The reaction Si3H8(g) + H* → SiH3* + Si2H6(g) (exchange with a surface group; the molecule's Si atom gives one of its own H atoms to the leaving group, and takes the surface's) at a surface Si atom on H-terminated Si0.5Ge0.5(001)-(2×1) at the in-plane lattice parameter of Si (−2.0% strain) (slab model with a 2.36 nm² lateral cell) was studied in transition-state theory on RPBE//r2SCAN+rVV10 (remark: not checked against measurements; a higher saddle may lie on the way; one random arrangement of the alloy), where its log10 of the reaction rate per free site in s⁻¹ from the gas at 1 Torr and 400 °C equals -13.2, its log10 of the reaction rate per free site in s⁻¹ from the gas at 1 Torr and 600 °C equals -9.8, its log10 of the reaction rate per free site in s⁻¹ from the gas at 1 Torr and 800 °C equals -7.7 and its log10 of the reaction rate per free site in s⁻¹ from the gas at 1 Torr and 1000 °C equals -6.1. Within transition-state theory on HSE06-D3(BJ)//r2SCAN+rVV10, the etch step (*O)2SiF2 + FNO(g) → (*O)SiF3 + *ONO (FNO breaking the Si-O back bond) on (0001)-oriented α-quartz (SiO2) with surface fluorine at an areal density of 9.7 atoms/nm² (simulation box with 1.44 nm² in-plane area) (remark: r2SCAN+rVV10 missed its lab check on barriers; a lower path may exist) is found to have a log10 of the reaction rate per free site in s⁻¹ from the gas phase at 1 Torr and 25 °C of -13.0, a log10 of the reaction rate per free site in s⁻¹ from the gas phase at 1 Torr and 250 °C of -7.3, a log10 of the reaction rate per free site in s⁻¹ from the gas phase at 1 Torr and 600 °C of -4.0 and a log10 of the elementary-step rate constant in s⁻¹ from the adsorbed state at T = 25 °C of -3.9. The reaction SiH2Cl2(g) → SiH2Cl* + Cl* (dissociative adsorption) at the two atoms of one dimer (bare Si and bare Si) on Br-terminated Si(001)-(2×1) except at the reaction site (slab model with a 2.36 nm² lateral cell) was studied in transition-state theory on r2SCAN+rVV10 (remark: this method missed its lab check on barriers), where its log10 of the reaction rate per free site in s⁻¹ from the gas at 1 Torr and 400 °C equals 4.3, its log10 of the reaction rate per free site in s⁻¹ from the gas at 1 Torr and 600 °C equals 3.6, its log10 of the reaction rate per free site in s⁻¹ from the gas at 1 Torr and 800 °C equals 3.3, its log10 of the reaction rate per free site in s⁻¹ from the gas at 1 Torr and 1000 °C equals 3.0, its log10 k_ads→TS (k in s⁻¹) at 400 °C equals 11.4 and its log10 k_ads→TS (k in s⁻¹) at 600 °C equals 11.6. Within transition-state theory on HSE06-D3(BJ)//r2SCAN+rVV10, the etch step (*N)2SiF2 + HCl(g) → (*N)SiClF2 + *NH (HCl breaking the Si-N back bond; once the site has reacted with 1 HF) on non-crystalline Si3N4 with areal densities of 4.3 fluorine atoms/nm² and 4.3 NH groups/nm² (reacting Si: initial d(Si-F) = 1.58, 1.58 Å, d(Si-N) = 1.72, 1.74 Å, 1.72 Å bond broken, 1.16 nm² supercell) (remark: r2SCAN+rVV10 missed its lab check on barriers; its edge-sharing tetrahedra may be unusually reactive; one patch of a glass that a learned potential made; one site of one small amorphous model; the surface is metastable, as it has a lower form) is found to have a log10 of the reaction rate per free site in s⁻¹ from the gas phase at 1 Torr and 25 °C of -11.6, a log10 of the reaction rate per free site in s⁻¹ from the gas phase at 1 Torr and 250 °C of -5.7, a log10 of the reaction rate per free site in s⁻¹ from the gas phase at 1 Torr and 600 °C of -2.4, a log10 of the elementary-step rate constant in s⁻¹ from the adsorbed state at T = 25 °C of -7.2, a log10 of the elementary-step rate constant in s⁻¹ from the adsorbed state at T = 250 °C of 1.0 and a log10 of the elementary-step rate constant in s⁻¹ from the adsorbed state at T = 600 °C of 5.2.